- C8H12ClCu (P-1): r²SCAN+rVV10 45 component of the elastic stiffness tensor in Voigt notation -0.9 GPa, 46 component of the elastic stiffness tensor in Voigt notation -0.5 GPa, 56 component of the elastic stiffness tensor in Voigt notation -1.5 GPa
- MgHf6Zr (Amm2): r2SCAN meta-GGA N(E_F) 0.61 per eV per atom
- Na3Ca3InP4 (P63mc): r2SCAN meta-GGA nearest-neighbour In–P distance 2.53 Å, nearest-neighbour Na–P distance 2.79 Å, nearest-neighbour Ca–P distance 2.90 Å
- Sc4Pd3 (R-3m): r2SCAN meta-GGA unscreened Drude ħω_p 3.68 eV, minimum unscreened plasma energy over polarizations 3.53 eV, lowest plasmon frequency 11.19 eV, −Re(ε)/Im(ε) at a wavelength of 633 nm 0.41, solar-weighted absorptance of an optically thick sample 44 %, light transmittance τ_v of a 10 nm layer 46 %
- PbSb2O6-type MnSb2O6: r²SCAN+U main component V_zz of the EFG tensor at Mn -0.084 ×10²¹ V/m², asymmetry parameter of the electric field gradient at Mn 0.00, unsigned quadrupole coupling constant (QCC) of Mn 0.670 MHz, highest zero-field quadrupole resonance frequency of the Mn nuclei 0.201 MHz, main component V_zz of the EFG tensor at Sb 5.92 ×10²¹ V/m², asymmetry parameter of the electric field gradient at Sb 0.00
- Y4PdS2 (Cmcm): r2SCAN meta-GGA Y-4d N(E_F) per eV per Y atom 0.68, Pd-4d N(E_F) per eV per Pd atom 0.12, S-3p N(E_F) per eV per S atom 0.060
- La4Pt3Ga16 (P4/mmm): r2SCAN meta-GGA Drude plasma frequency 3.10 eV, square root of the mean-square Fermi velocity 4.95 ×10⁵ m/s, bulk resistivity × electron mean free path 28.0 ×10⁻¹⁶ Ω m², minimum plasma frequency 1.94 eV, largest intraband plasma frequency 3.54 eV, ρλ product along the best axis 22.3 ×10⁻¹⁶ Ω m²
- CaRuAl4Si2 (P4/mmm): r2SCAN meta-GGA bulk modulus B 97 GPa